GeSeTe [P3m1], ultrathin sheet, N = 3 layers by r2SCAN+D3(BJ) → density of states within about 0.2 eV of the Fermi level 0.519 states/eV per atom
Pd$_{2}$Te$_{2}$SeS [P3m1], ultrathin sheet, N = 2 layers by HISS → density of states within about 0.2 eV of the Fermi level 0.321 states/eV per atom
HoAu$_{2}$ [I4/mmm], (100) face, t$_{film}$ = 3.7 Å by DFT-r2SCAN (remark: doubtful) → density of states within about 0.2 eV of the Fermi level 1.233 states/eV per atom
LaIrSbO [P4/nmm], (100) surface, 8.4 Å film by DFT-PBEsol → density of states within about 0.2 eV of the Fermi level 0.257 states/eV per atom
CaNiCN, film with its surfaces parallel to the (100) planes, with a thickness of about 9 Å, orientation given in the ordered crystal's own axes by DFT-r2SCAN → density of states within about 0.2 eV of the Fermi level 0.424 states/eV per atom
Nb4B2SnAs [P-6m2], (11-20) surface, 6.6 Å film by r2SCAN+SOC → density of states within about 0.2 eV of the Fermi level 0.551 states/eV per atom
Ru$_{3}$Rh [Imm2] by HSEsol → density of states within about 0.2 eV of the Fermi level 0.698 states/eV per atom, mean Fermi velocity 6.387 10⁵ m/s
Ti3Ga [Pm-3m], (111) surface, 9.2 Å film by SG4 → density of states within about 0.2 eV of the Fermi level 1.517 states/eV per atom
MnFeSi$_{2}$ [P2$_{1}$], (100) face, t$_{film}$ = 8.9 Å by DFT-r2SCAN → density of states within about 0.2 eV of the Fermi level 0.568 states/eV per atom, spin polarisation near the Fermi level -37.40 %, largest spin moment on one atom 3.253 μB
ordered YTe$_{0.5}$Se$_{0.5}$ [P6$_{3}$/mmc] by OFR2 → density of states within about 0.2 eV of the Fermi level 0.311 states/eV per atom
SrRh$_{2}$Bi$_{2}$ [P2$_{1}$/m], (100) face, t$_{film}$ = 9.6 Å by DFT-HSE06 → density of states within about 0.2 eV of the Fermi level 0.402 states/eV per atom
trivanadium tetrasulfide [C2/m] by DFT-PBEsol (remark: not the ground state) → density of states within about 0.2 eV of the Fermi level 0.541 states/eV per atom, spin polarisation near the Fermi level 6.24 %, largest spin moment on one atom 1.389 μB
Co$_{2}$PtAl$_{3}$, film with its surfaces parallel to the (110) planes, with a thickness of about 8 Å, orientation given in the ordered crystal's own axes by HISS → density of states within about 0.2 eV of the Fermi level 0.292 states/eV per atom, spin polarisation near the Fermi level -1.25 %, largest spin moment on one atom 1.739 μB
La4Sn2O [I4/mmm], (100) surface, 12.1 Å film by DFT-r2SCAN → density of states within about 0.2 eV of the Fermi level 1.078 states/eV per atom
Hf4RhPd [Cmmm], (100) surface, 6.9 Å film by DFT-r2SCAN → density of states within about 0.2 eV of the Fermi level 0.902 states/eV per atom
MoReS3Se [Cm], sheet, 1 layer by optPBE-vdW → density of states within about 0.2 eV of the Fermi level 0.560 states/eV per atom
Pd$_{7}$SnP$_{2}$ [Fmmm] by DFT-r2SCAN → density of states within about 0.2 eV of the Fermi level 0.438 states/eV per atom
BaSrGe$_{3}$ [Cmcm] by SG4 → density of states within about 0.2 eV of the Fermi level 0.526 states/eV per atom
Co$_{4}$Pt$_{3}$Ni [Immm], (010) face, t$_{film}$ = 5.6 Å by HISS (remark: doubtful: the cells may be in different spin or electronic states, so their differences needn't come from the stated change) → density of states within about 0.2 eV of the Fermi level 0.228 states/eV per atom, spin polarisation near the Fermi level -4.11 %, largest spin moment on one atom 2.543 μB
MgAgF$_{4}$ [P2$_{1}$/c], (001) face, t$_{film}$ = 13.5 Å by DFT-PBEsol → density of states within about 0.2 eV of the Fermi level 0.543 states/eV per atom
Pd$_{3}$Se$_{2}$ [R32], (0001) face, t$_{film}$ = 10.4 Å by DFT-HSE06 → density of states within about 0.2 eV of the Fermi level 0.536 states/eV per atom
Sr$_{3}$BiS$_{4}$ [I4/mmm], (100) face, t$_{film}$ = 15.0 Å by DFT-PBEsol → density of states within about 0.2 eV of the Fermi level 0.152 states/eV per atom
MgYPt$_{2}$, film with its surfaces parallel to the (110) planes, t ≈ 7 Å, outermost Mg atoms replaced with In by HSE03+SOC → density of states within about 0.2 eV of the Fermi level 0.288 states/eV per atom
Pd$_{4}$Sn [Fdd2], (100) face, t$_{film}$ = 7.2 Å by HISS (remark: doubtful: the cells may differ in a second way, such as a distortion that only some of them made, so their differences needn't come from the stated change) → density of states within about 0.2 eV of the Fermi level 0.248 states/eV per atom
C49 titanium disilicide [Cmcm], (110) face, t$_{film}$ = 13.6 Å by DFT-r2SCAN → density of states within about 0.2 eV of the Fermi level 0.339 states/eV per atom
Pd$_{2}$AsSe [P2$_{1}$/c], (001) face, t$_{film}$ = 8.5 Å by DFT-PBEsol → density of states within about 0.2 eV of the Fermi level 0.508 states/eV per atom
CoPt$_{2}$Ge$_{4}$ [C2/m], (110) face, t$_{film}$ = 9.5 Å by vdW-DF3-opt2 → density of states within about 0.2 eV of the Fermi level 0.431 states/eV per atom
iron, film with its surfaces parallel to the (0001) planes, t ≈ 8 Å, outermost Fe atoms replaced with Ni by LDA+SOC → density of states within about 0.2 eV of the Fermi level 1.223 states/eV per atom, largest spin moment on one atom 2.060 μB, largest orbital moment on one atom, in size 0.050 μB
Au2In6Sn [P-3m1], (10-10) surface, 12.1 Å film by DFT-HSE06 (remark: doubtful) → density of states within about 0.2 eV of the Fermi level 0.309 states/eV per atom
Nb2RhCo [P4/mmm], (110) surface, 5.9 Å film by r2SCAN-L → density of states within about 0.2 eV of the Fermi level 1.246 states/eV per atom
FeRhCu$_{2}$ [I$\bar{4}$m2], (100) face, t$_{film}$ = 7.3 Å by DFT-r2SCAN → density of states within about 0.2 eV of the Fermi level 0.582 states/eV per atom, spin polarisation near the Fermi level -53.24 %, largest spin moment on one atom 3.427 μB
MnFe$_{3}$Co$_{2}$ [Cmmm], (100) face, t$_{film}$ = 7.9 Å by vdW-DF-cx → density of states within about 0.2 eV of the Fermi level 1.051 states/eV per atom, spin polarisation near the Fermi level -22.97 %, largest spin moment on one atom 3.473 μB